Simulation summary

r²SCAN predicts that interstitial S in Ti5Si3 (space group P63/mcm) (most stable site, S next to 6 Ti) has a ħω_min of the three S normal modes (frozen host) of 44 meV, a S LVM energy (middle of 3 modes, fixed host) of 45 meV and a vibrational quantum hν of S in a rigid host (stiffest of three modes) of 45 meV.
r²SCAN gives the V_Mo–S complex in moly disilicide (MoSi₂) (space group I4/mmm, tetragonal) (S at a site neighboring 5 Si) a ħω_min of the three S normal modes (frozen host) of 21 meV, a S LVM energy (middle of 3 modes, fixed host) of 21 meV and a vibrational quantum hν of S in a rigid host (stiffest of three modes) of 54 meV.
r²SCAN gives Sᵢ in zirconium(III) nitride (ZrN) (space group Fm-3m, cubic) (most stable site, S replaces N and kicks it off its lattice site, S bonded to 6 Zr, displaced N off-lattice) a ħω_min of the three S normal modes (frozen host) of 51 meV, a S LVM energy (middle of 3 modes, fixed host) of 51 meV and a vibrational quantum hν of S in a rigid host (stiffest of three modes) of 52 meV.